Formula, Space group, Case, Method, Remark, Hole effective mass (harmonic mean over directions) [m_e]
orthorhombic TiSn2GeO8, #35, -, LDA+U, -, 1.542
tetragonal ordered Hf0.5Ti0.5O2, #115, at 6 GPa, GGA-PBEsol, doubtful, 1.105
rhombohedral InAlO3, #160, -, r²SCAN, doubtful, 1.549
orthorhombic ordered Ge0.25Si0.75O2, #71, -, GGA-PBE, -, 1.314
rhombohedral LaYAl2O6, #155, -1% equibiaxial strain in (0001), DFT-LDA, doubtful, 1.659
rhombohedral CdZn2Ga2O6, #160, with the lattice vectors of CdZn2In2O6, r²SCAN, -, 0.797
Sn4Se5S3, Cm, +0.5% uniaxial strain along [100], GGA-PBE, doubtful, 0.642
monoclinic NaCu7O4, #10, -, GGA-PBEsol, -, 0.820
rhombohedral ZrSi2N4, #160, -, r²SCAN, doubtful, 0.954
rhombohedral LuAl3O6, #146, -1.6% uniaxial deformation along [1-100], GGA-PBE, doubtful, 2.379
orthorhombic AlB3N4, #25, -, GLLB-SC, doubtful, 1.209
orthorhombic MgGaAlO4, #74, -, AM05, -, 1.633